Calculated properties

With r²SCAN on r²SCAN+rVV10 geometries, we obtain for an unsupported (010) nanosheet comprising 6 cationic layers of orthorhombic Pca21-HfO<sub>2</sub> (polar axis c, 2×1 cell, bare, doped with 1 La for Hf and 1 interstitial H per 53 Å² cell, dopants in the middle layers) (remark: not checked against measurements) a solution energy (taking up hexagonal La2O3 and H2O and giving off monoclinic HfO2) of -0.267 eV per La. Calculations on a freestanding (-111)-oriented monoclinic Hf<sub>0.5</sub>Zr<sub>0.5</sub>O<sub>2</sub> (P21/c) thin film with a thickness of 6 cation layers (Hf and Zr in alternate planes, bare, doped with 1 La for Hf and 1 F for O per 44 Å² cell, dopants in the second cation layer) with PBEsol on r²SCAN+rVV10 geometries (remark: not checked against measurements) yield a solution energy (taking up hexagonal La2O3 and HF and giving off monoclinic HfO2 and H2O) of 0.080 eV per La and a change on doping in the vacuum-level step (face near the dopants minus far face) of 0.44 eV.